According to hybrid DFT (HSE06), YSbV2O8 (I-4m2) has a volume of 13.4 Å³/atom.